Compound & System & Theory & Remark & Result \\
\hline
H atom transfer from adsorbed NH₂ to the Al-terminated Ni₂Al₃(101̄1) surface, leaving NH* & - & RPBE//rev-vdW-DF2 & not checked against measurements & reaction energy (each species adsorbed separately) 0.10 eV \\
a-SiO₂ (4.1 OH/nm²) & reaction O-H* + O-Pd(acac)* → (O)2Pd* + Hacac (later ligand exchange; following O-H* + Pd(acac)2 → O-Pd(acac)* + Hacac; the grafted Pd is bonded to one O and one OH of the surface), 1.45 nm² supercell & RPBE//r2SCAN+rVV10 & not checked against measurements; one patch of a glass that a learned potential made; the initial surface has a lower form & reaction energy (to the separated products, at the best site found) 1.99 eV \\
the reaction cyclo[C(CH2CH3)CH(O)CHCHCH]* + O* → cyclo[C(CHCH3)CH(O)CHCHCH]* + OH* on Rh(100) & - & rev-vdW-DF2 & not checked against measurements & reaction energy (each species adsorbed separately) -0.16 eV \\
the reaction Al(CH3CH(CH2)CH3)2(dmap)* → Al(CH3CH(CH2)CH3)2* + dmap* on Al/Cu-terminated θ-CuAl2(101) & dmap: 1-dimethylamino-2-propoxide & r2SCAN+rVV10//rev-vdW-DF2 & this method puts whole depositions too far uphill & reaction energy (each species adsorbed separately) 0.12 eV \\
reaction Cu(C2H5)* → Cu* + C2H5* on Al/Cu-terminated η2-CuAl(001) (axes b < c < a) & - & rev-vdW-DF2 & this method puts whole depositions too far uphill & reaction energy (each species adsorbed separately) 0.04 eV \\
HfBr₄* → HfBr₃* + Br* on Hf/N-terminated HfN(100) & - & optB88-vdW//rev-vdW-DF2 & this method puts whole depositions too far uphill & reaction energy (each species adsorbed separately) 0.62 eV \\
the reaction Al(dmap)(CH3)2* → Al(CH3)2* + dmap* on Ni(111) & dmap: 1-dimethylamino-2-propoxide & RPBE//rev-vdW-DF2 & this method puts whole depositions too far uphill; a pose with a barely broken bond is lower & reaction energy (each species adsorbed separately) 0.44 eV \\
reaction SiH₂OH* → SiH₂* + OH* on Mo/Si-terminated tetragonal MoSi₂(110) & - & rev-vdW-DF2 & not checked against measurements & reaction energy (each species adsorbed separately) -0.07 eV \\
dissociation of adsorbed CH₃OH into adsorbed CH₃ and OH on Ru(0001) with 1.9 cyclopentadienyl (Cp) per nm² already adsorbed & surface cell area 1.59 nm² & RPBE//rev-vdW-DF2 & not checked against measurements & reaction energy (each species adsorbed separately) -0.61 eV \\
amorphous phase of Zn₂SiO₄ & reaction Si-O + HCl → Si-Cl + H-O of one molecule with one Si-O bond, min. found across such bonds & PBE0-D3(BJ) on r2SCAN+rVV10 geometries & the same calculation in r2SCAN+rVV10 missed its lab check on reaction energies; a learned potential made the glass; the search is unsure in glasses with a metal & reaction energy (from the free gas and the empty glass, negative if favourable) -0.37 eV \\
Al(CH₃CH(CH₂)CH₃)(CH₂CHCH₂)(ad) dissociation to Al(CH₂CHCH₂)(ad) + CH₃CH(CH₂)CH₃(ad) over NiAl(100) (Al termination) & - & r2SCAN+rVV10//rev-vdW-DF2 & this method puts whole depositions too far uphill & reaction energy (each species adsorbed separately) -0.25 eV \\
splitting of adsorbed SiCl₂N(CH₃)₂ into adsorbed SiClN(CH₃)₂ and one chlorine adatom on the silicon-terminated (210) face of HfSi (axis lengths b < c < a) & - & RPBE//rev-vdW-DF2 & not checked against measurements & reaction energy (each species adsorbed separately) -0.56 eV \\
NH₂/NH-terminated β-Si₃N₄(0001) (6.0 NH₂/nm², 6.0 NH/nm²) & etch step (*N)2SiF2 + HCl(g) + H2O(g) → (*N)SiClF2 + *NH + H2O(g) (HCl breaking the Si-N back bond, with H2O as the proton's relay; once the site has reacted with 1 HF; the site also has a dative bond to *NH2), 1.50 nm² surface cell & RPBE//r2SCAN+rVV10 & not checked against measurements & reaction energy (from the separated reactants to the separated products) 0.43 eV \\
CO* → C* + O* on Si/Ti-terminated Ti₅Si₃(0001) & - & optB88-vdW//rev-vdW-DF2 & not checked against measurements; the program warned about an electronic state; an adsorbed atom has sunk below the surface & reaction energy (each species adsorbed separately) -5.14 eV \\
reaction HCHO* → HCO* + H* on Ir(111) precovered with 1.9 hfac per nm² & 1.61 nm² cell, hfac: hexafluoroacetylacetonate & RPBE//rev-vdW-DF2 & not checked against measurements & reaction energy (each species adsorbed separately) -0.61 eV \\
LiF(100) & ligand transfer F* + CF3COOH → CF3COO* + HF, which hands CF3COO to a top Li atom (originally bonded to 5 F), 1.18 nm² cell & r2SCAN+rVV10 & not checked against measurements; the ligand ends on another atom & reaction energy (from the separated reactants to the separated products) 0.26 eV \\
monoclinic HfO₂(1̄11) ALD starting surface with 2.3 terminal hydroxyls and 2.3 bridging hydroxyls (OH) per nm² & reaction O-H* + MoOCl4 → O-MoOCl3* + HCl (first ligand exchange), 1.31 nm² surface cell & r2SCAN+rVV10 & not checked against measurements; a surface atom is also pulled from its site & reaction energy (from the separated reactants to the separated products, at the best site found) -1.74 eV \\
clean (11̄02) face of α-phase Al₂O₃ & etch step SF4(g) → F (on 1 Al) + SF3 (on 1 O) (SF4 breaking its S-F bond), 1.22 nm² surface cell & rev-vdW-DF2//r2SCAN+rVV10 & not checked against measurements & reaction energy (from the separated reactants to the product) -1.73 eV \\
Si(110) surface with its remaining dangling bonds terminated by H & reaction C2H2(g) → C2H2* (addition to dangling bonds; one C atom bonds to each site) at two top atoms that face each other across a trough (bare Si and bare Si), 1.25 nm² surface cell & rev-vdW-DF2//r2SCAN+rVV10 & not checked against measurements & reaction energy (from the separated reactants to the product) -2.96 eV \\
HCOOH* dissociation to HCOO* + H* on CH₂CHCH₂/Mo(110) with 2.7 CH₂CHCH₂ species/nm² & surface cell area 1.12 nm² & r2SCAN+rVV10//rev-vdW-DF2 & not checked against measurements & reaction energy (each species adsorbed separately) -1.42 eV \\
a-SiC:H (42 at.% H, Si₄₀C₄₄H₆₀) & reaction Si-CH3 + H2S → Si-SH + CH4 of one molecule with one Si-CH3 bond, averaged over 3 representative bonds & rev-vdW-DF2 on r2SCAN+rVV10 geometries & the same calculation in r2SCAN+rVV10 missed its lab check on reaction energies; the glass is a bond-switching model & reaction energy (from the free gas and the empty glass, with the by-product removed to the gas, negative if favourable) -0.86 eV \\
H/Ge(001)-(2×1), H-covered everywhere but the reaction site & reaction SnCl4(g) → SnCl3* + Cl* (dissociative adsorption) at the two atoms of one dimer (bare Ge and bare Ge), 2.56 nm² surface cell & HSE06-D3(BJ)//r2SCAN+rVV10 & not checked against measurements & reaction energy (from the separated reactants to the product) -2.91 eV \\
reaction AlH* → Al* + H* on Al-terminated D023-ZrAl3(110) & - & optB88-vdW//rev-vdW-DF2 & this method puts whole depositions too far uphill & reaction energy (each species adsorbed separately) -0.19 eV \\
amorphous phase of TiO₂ & reaction Ti-O + CH3OH → Ti-OCH3 + H-O of one molecule with one Ti-O bond, one bond chosen as representative, 1.95 Å long, coordination 6 O at the attacked Ti and 3 Ti at the leaving O, angles to the bond at that O 107° and 135° & r2SCAN on r2SCAN+rVV10 geometries & the same calculation in r2SCAN+rVV10 missed its lab check on reaction energies; a learned potential made the glass; other bonds change too; the search is unsure in glasses with a metal; the attacked bond doesn't fully break & reaction energy (from the free gas and the empty glass, negative if favourable) 3.04 eV \\